Computed values

When the Si adatom on RuSi(111) (CsCl prototype, Si-terminated) (unreconstructed surface, lowest-energy termination) is calculated with RPBE (remark: not checked against measurements; this ideal face wouldn't be stable in equilibrium), the effective formation energy at 300 °C relative to the stoichiometric bulk crystal is -0.16 eV.
We ran r2SCAN on V_Si in CoSi (P2₁3) (remark: this method missed its lab check on diffusion in compounds) and found that its effective energy of formation of the defect at 300 °C, stoichiometric crystal is 1.37 eV.
We ran r2SCAN on the rhodium vacancy at the aluminum-terminated (111) face of RhAl in the CsCl structure (unreconstructed surface, lowest-energy termination) (remark: not checked against measurements; this ideal face wouldn't be stable in equilibrium) and found that its effective formation energy at 300 °C relative to the stoichiometric bulk crystal is 0.47 eV.
When the Nb vacancy on Al/Nb-terminated D022 Al3Nb(112) (unreconstructed) is calculated with RPBE (remark: not checked against measurements; uses lower magnetic states in which it wasn't relaxed), the effective formation energy at 300 °C relative to the stoichiometric bulk crystal is 0.38 eV.